DFT results

* MoCrB8 (space group C2/m), -0.8% uniaxial strain along [010]: DFT (PBEsol) longest distance from B to its first shell of neighbours 2.264 Å, mean transverse strain 0.123 %
* orthorhombic Al₂GaB₃N₆ (space group Amm2), at 4 GPa: PBE+D3(BJ) longest distance from B to its first shell of neighbours 1.668 Å, change in volume -8.928 %
* monoclinic GaB₃N₂P₂ (space group Cm), +2% biaxial strain in the (001) plane: PBE+D3(BJ) longest distance from B to its first shell of neighbours 1.688 Å, strain normal to the (001) plane -1.049 %
* orthorhombic FeCoB (space group Ima2): DFT (PBEsol) longest distance from B to its first shell of neighbours 2.139 Å
* orthorhombic AlB₂P₃ (space group Cmcm), at 1.5 GPa: rev-vdW-DF2 longest distance from B to its first shell of neighbours 1.907 Å, change in volume -5.080 %
* CoB (space group Pnma), -1.2% uniaxial strain along [100]: DFT (PBEsol) longest distance from B to its first shell of neighbours 2.120 Å, mean transverse strain 0.377 %
* β-iron monoboride (space group Pnma), -0.8% biaxial strain in the (001) plane: DFT (PBEsol) longest distance from B to its first shell of neighbours 1.784 Å, strain normal to the (001) plane 0.659 %
* orthorhombic Mg₃B₅C (space group Amm2), +1.2% biaxial strain in the (010) plane: DFT (PBE) longest distance from B to its first shell of neighbours 1.799 Å, strain normal to the (010) plane -0.285 %
* orthorhombic molybdenum tetraboride (space group Immm): DFT (PBEsol) longest distance from B to its first shell of neighbours 1.936 Å
* orthorhombic trinickel boride (space group Pnma), +2.4% uniaxial strain along [010]: DFT (r2SCAN) longest distance from B to its first shell of neighbours 2.331 Å, mean transverse strain -0.804 %
* orthorhombic NiFeB₂ (space group Amm2), +1.2% uniaxial strain along [010]: DFT (LDA) longest distance from B to its first shell of neighbours 2.115 Å, mean transverse strain -0.400 %
* monoclinic CoFeB₂ (space group P2₁/m), +3% uniaxial strain along [100]: DFT (PBE) longest distance from B to its first shell of neighbours 1.811 Å, mean transverse strain -0.968 %